DFT results

Formula; Symmetry; Case; Functional; Result
Hf2Te3; R-3; -; G0W0 from r²SCAN; "lifetime of electrons at 2 eV by G0W0 3.1 fs; inelastic mean free path of electrons at 2 eV by G0W0 0.6 nm; inelastic mean free path of electrons at 5 eV by G0W0 0.7 nm; lifetime of holes at 2 eV by G0W0 9.9 fs; inelastic mean free path of holes at 2 eV by G0W0 4.3 nm"
CuAg2Zn3; P-62m; -; G0W0 from r²SCAN; "lifetime of electrons at 2 eV by G0W0 16.3 fs; inelastic mean free path of electrons at 2 eV by G0W0 14.6 nm; inelastic mean free path of electrons at 5 eV by G0W0 3.1 nm; lifetime of holes at 2 eV by G0W0 16.7 fs; inelastic mean free path of holes at 2 eV by G0W0 12.9 nm"
V3C2P; P63/mmc; start: r²SCAN; G0W0 from r²SCAN; "lifetime of electrons at 2 eV by G0W0 2.5 fs; inelastic mean free path of electrons at 2 eV by G0W0 0.5 nm; lifetime of holes at 2 eV by G0W0 5.3 fs; inelastic mean free path of holes at 2 eV by G0W0 2.5 nm; inelastic mean free path of electrons at 5 eV by G0W0 0.4 nm"
1T-ZrTe2; P-3m1; -; G0W0 from r²SCAN; "lifetime of electrons at 2 eV by G0W0 3.4 fs; inelastic mean free path of electrons at 2 eV by G0W0 0.8 nm; inelastic mean free path of electrons at 5 eV by G0W0 1.3 nm; lifetime of holes at 2 eV by G0W0 6.1 fs; inelastic mean free path of holes at 2 eV by G0W0 2.6 nm"
Ag5Te4; Pmm2; start: r²SCAN; G0W0 from r²SCAN; "lifetime of electrons at 2 eV by G0W0 14.8 fs; inelastic mean free path of electrons at 2 eV by G0W0 5.7 nm; lifetime of holes at 2 eV by G0W0 1.9 fs; inelastic mean free path of holes at 2 eV by G0W0 0.7 nm; inelastic mean free path of electrons at 5 eV by G0W0 0.9 nm"
NaBi; P4/mmm; -; G0W0 from r²SCAN; "lifetime of electrons at 2 eV by G0W0 6.4 fs; inelastic mean free path of electrons at 2 eV by G0W0 7.8 nm; inelastic mean free path of electrons at 5 eV by G0W0 2.6 nm; lifetime of holes at 2 eV by G0W0 3.7 fs; inelastic mean free path of holes at 2 eV by G0W0 3.7 nm"
Mg2Os4Si5; Ibam; start: r²SCAN; G0W0 from r²SCAN; "lifetime of electrons at 2 eV by G0W0 8.6 fs; inelastic mean free path of electrons at 2 eV by G0W0 2.7 nm; lifetime of holes at 2 eV by G0W0 7.3 fs; inelastic mean free path of holes at 2 eV by G0W0 1.6 nm; inelastic mean free path of electrons at 5 eV by G0W0 1.2 nm"
ZrTi; Pmma; start: r²SCAN; G0W0 from r²SCAN; "lifetime of electrons at 2 eV by G0W0 2.7 fs; inelastic mean free path of electrons at 2 eV by G0W0 0.8 nm; lifetime of holes at 2 eV by G0W0 3.2 fs; inelastic mean free path of holes at 2 eV by G0W0 0.9 nm; inelastic mean free path of electrons at 5 eV by G0W0 0.3 nm"
HfBeAs; P-6m2; -; G0W0 from r²SCAN; "lifetime of electrons at 2 eV by G0W0 7.3 fs; inelastic mean free path of electrons at 2 eV by G0W0 4.8 nm; inelastic mean free path of electrons at 5 eV by G0W0 1.2 nm; lifetime of holes at 2 eV by G0W0 9.7 fs; inelastic mean free path of holes at 2 eV by G0W0 6.5 nm"
PbGe2As2; R-3m; -; G0W0 from r²SCAN; "lifetime of electrons at 2 eV by G0W0 11.8 fs; inelastic mean free path of electrons at 2 eV by G0W0 13.0 nm; inelastic mean free path of electrons at 5 eV by G0W0 2.4 nm; lifetime of holes at 2 eV by G0W0 9.8 fs; inelastic mean free path of holes at 2 eV by G0W0 7.8 nm"
NaBa3Ca3; I4mm; start: r²SCAN; G0W0 from r²SCAN; "lifetime of electrons at 2 eV by G0W0 2.4 fs; inelastic mean free path of electrons at 2 eV by G0W0 0.5 nm; lifetime of holes at 2 eV by G0W0 1.2 fs; inelastic mean free path of holes at 2 eV by G0W0 0.7 nm; inelastic mean free path of electrons at 5 eV by G0W0 0.2 nm"
ZrTi2; C2/m; start: r²SCAN; G0W0 from r²SCAN; "lifetime of electrons at 2 eV by G0W0 2.7 fs; inelastic mean free path of electrons at 2 eV by G0W0 0.7 nm; lifetime of holes at 2 eV by G0W0 2.8 fs; inelastic mean free path of holes at 2 eV by G0W0 0.7 nm; inelastic mean free path of electrons at 5 eV by G0W0 0.3 nm"
Lu2Y; P6/mmm; start: r²SCAN; G0W0 from r²SCAN; "lifetime of electrons at 2 eV by G0W0 3.3 fs; inelastic mean free path of electrons at 2 eV by G0W0 0.9 nm; lifetime of holes at 2 eV by G0W0 1.6 fs; inelastic mean free path of holes at 2 eV by G0W0 0.7 nm; inelastic mean free path of electrons at 5 eV by G0W0 0.4 nm"
Zn2GaAl; R3m; -; G0W0 from r²SCAN; "lifetime of electrons at 2 eV by G0W0 14.0 fs; inelastic mean free path of electrons at 2 eV by G0W0 21.6 nm; inelastic mean free path of electrons at 5 eV by G0W0 4.6 nm; lifetime of holes at 2 eV by G0W0 13.5 fs; inelastic mean free path of holes at 2 eV by G0W0 17.3 nm"
D03 Fe3Co; Fm-3m; start: r²SCAN; G0W0 from r²SCAN; "lifetime of electrons at 2 eV by G0W0 8.1 fs; inelastic mean free path of electrons at 2 eV by G0W0 2.6 nm; lifetime of holes at 2 eV by G0W0 6.8 fs; inelastic mean free path of holes at 2 eV by G0W0 1.1 nm; inelastic mean free path of electrons at 5 eV by G0W0 1.2 nm; ratio of majority to minority electrons' paths at 2 eV by G0W0 11.9"
Sn3AsTe2; P-3m1; start: r²SCAN; G0W0 from r²SCAN; "lifetime of electrons at 2 eV by G0W0 15.6 fs; inelastic mean free path of electrons at 2 eV by G0W0 17.7 nm; lifetime of holes at 2 eV by G0W0 7.3 fs; inelastic mean free path of holes at 2 eV by G0W0 5.8 nm; inelastic mean free path of electrons at 5 eV by G0W0 2.7 nm"
ZnAl4; R-3m; -; G0W0 from r²SCAN; "lifetime of electrons at 2 eV by G0W0 16.1 fs; inelastic mean free path of electrons at 2 eV by G0W0 23.4 nm; inelastic mean free path of electrons at 5 eV by G0W0 4.7 nm; lifetime of holes at 2 eV by G0W0 11.3 fs; inelastic mean free path of holes at 2 eV by G0W0 14.3 nm"
hafnium nitride; P63/mmc; start: r²SCAN; G0W0 from r²SCAN; "lifetime of electrons at 2 eV by G0W0 9.8 fs; inelastic mean free path of electrons at 2 eV by G0W0 5.8 nm; lifetime of holes at 2 eV by G0W0 4.9 fs; inelastic mean free path of holes at 2 eV by G0W0 3.6 nm; inelastic mean free path of electrons at 5 eV by G0W0 1.0 nm"
GeSb2; P-3m1; -; G0W0 from r²SCAN; "lifetime of electrons at 2 eV by G0W0 16.3 fs; inelastic mean free path of electrons at 2 eV by G0W0 16.6 nm; inelastic mean free path of electrons at 5 eV by G0W0 2.8 nm; lifetime of holes at 2 eV by G0W0 6.8 fs; inelastic mean free path of holes at 2 eV by G0W0 6.7 nm"
Cu2Si2As3P; Pmn21; start: r²SCAN; G0W0 from r²SCAN; "lifetime of electrons at 2 eV by G0W0 18.0 fs; inelastic mean free path of electrons at 2 eV by G0W0 7.5 nm; lifetime of holes at 2 eV by G0W0 3.0 fs; inelastic mean free path of electrons at 5 eV by G0W0 1.5 nm"
Ca2AsS; R-3m; -; G0W0 from r²SCAN; "lifetime of electrons at 2 eV by G0W0 17.1 fs; inelastic mean free path of electrons at 2 eV by G0W0 8.4 nm; inelastic mean free path of electrons at 5 eV by G0W0 1.5 nm; lifetime of holes at 2 eV by G0W0 2.2 fs; inelastic mean free path of holes at 2 eV by G0W0 0.5 nm"
AlB2-type beryllium diboride; -; -; G0W0 from r²SCAN; "lifetime of electrons at 2 eV by G0W0 11.3 fs; inelastic mean free path of electrons at 2 eV by G0W0 17.7 nm; inelastic mean free path of electrons at 5 eV by G0W0 5.2 nm; lifetime of holes at 2 eV by G0W0 8.5 fs; inelastic mean free path of holes at 2 eV by G0W0 9.2 nm"
LiGe; Cmcm; -; G0W0 from r²SCAN; "lifetime of electrons at 2 eV by G0W0 13.6 fs; inelastic mean free path of electrons at 2 eV by G0W0 11.4 nm; inelastic mean free path of electrons at 5 eV by G0W0 1.6 nm; lifetime of holes at 2 eV by G0W0 5.7 fs; inelastic mean free path of holes at 2 eV by G0W0 4.3 nm"
Ag3Zn2In; P-3m1; -; G0W0 from r²SCAN; "lifetime of electrons at 2 eV by G0W0 18.6 fs; inelastic mean free path of electrons at 2 eV by G0W0 23.3 nm; inelastic mean free path of electrons at 5 eV by G0W0 4.7 nm; lifetime of holes at 2 eV by G0W0 15.9 fs; inelastic mean free path of holes at 2 eV by G0W0 17.5 nm"
SrTaN2; R-3m; start: r²SCAN; G0W0 from r²SCAN; "lifetime of electrons at 2 eV by G0W0 3.7 fs; inelastic mean free path of electrons at 2 eV by G0W0 1.6 nm; lifetime of holes at 2 eV by G0W0 8.3 fs; inelastic mean free path of holes at 2 eV by G0W0 3.4 nm; inelastic mean free path of electrons at 5 eV by G0W0 1.1 nm"
SbTe2; P-3m1; -; G0W0 from r²SCAN; "lifetime of electrons at 2 eV by G0W0 13.1 fs; inelastic mean free path of electrons at 2 eV by G0W0 6.8 nm; inelastic mean free path of electrons at 5 eV by G0W0 2.1 nm; lifetime of holes at 2 eV by G0W0 2.7 fs; inelastic mean free path of holes at 2 eV by G0W0 2.1 nm"
YZr3S6; C2/m; start: r²SCAN; G0W0 from r²SCAN; "lifetime of electrons at 2 eV by G0W0 2.7 fs; inelastic mean free path of electrons at 2 eV by G0W0 0.8 nm; inelastic mean free path of electrons at 5 eV by G0W0 0.5 nm"
Cd5Bi2; R-3m; start: r²SCAN; G0W0 from r²SCAN; "lifetime of electrons at 2 eV by G0W0 10.1 fs; inelastic mean free path of electrons at 2 eV by G0W0 9.6 nm; lifetime of holes at 2 eV by G0W0 7.2 fs; inelastic mean free path of holes at 2 eV by G0W0 7.5 nm; inelastic mean free path of electrons at 5 eV by G0W0 2.6 nm"
Al4Ge; R-3m; -; G0W0 from r²SCAN; "lifetime of electrons at 2 eV by G0W0 13.2 fs; inelastic mean free path of electrons at 2 eV by G0W0 18.2 nm; inelastic mean free path of electrons at 5 eV by G0W0 3.9 nm; lifetime of holes at 2 eV by G0W0 17.1 fs; inelastic mean free path of holes at 2 eV by G0W0 22.7 nm"
Y3Te2Se2; Cmmm; start: r²SCAN; G0W0 from r²SCAN; "lifetime of electrons at 2 eV by G0W0 3.1 fs; inelastic mean free path of electrons at 2 eV by G0W0 1.2 nm; lifetime of holes at 2 eV by G0W0 20.1 fs; inelastic mean free path of holes at 2 eV by G0W0 6.2 nm; inelastic mean free path of electrons at 5 eV by G0W0 0.7 nm"
Au2Al3; P-3m1; -; G0W0 from r²SCAN; "lifetime of electrons at 2 eV by G0W0 13.8 fs; inelastic mean free path of electrons at 2 eV by G0W0 13.2 nm; inelastic mean free path of electrons at 5 eV by G0W0 2.4 nm; lifetime of holes at 2 eV by G0W0 13.8 fs; inelastic mean free path of holes at 2 eV by G0W0 14.4 nm"
SrCu4As3; P4/mmm; start: r²SCAN; G0W0 from r²SCAN; "lifetime of electrons at 2 eV by G0W0 10.2 fs; inelastic mean free path of electrons at 2 eV by G0W0 6.3 nm; lifetime of holes at 2 eV by G0W0 6.5 fs; inelastic mean free path of holes at 2 eV by G0W0 1.8 nm; inelastic mean free path of electrons at 5 eV by G0W0 2.0 nm"